First-principles data

Within DFT (r2SCAN), K3Mo4O12 [P4/mmm] is found to have a mass per unit volume of 4.90 g/cc, an energy relative to competing phases of 27 meV atom⁻¹, a cohesive energy (E_coh) of 5.31 eV atom⁻¹ and an electronic DOS g(EF) of 0.20 per eV per atom. CsPdCl3 [Ibam] was studied in r2SCAN+rVV10, where its mass per unit volume equals 3.86 g/cc, its energy relative to competing phases equals 48 meV atom⁻¹ and its cohesive energy (E_coh) equals 3.22 eV atom⁻¹.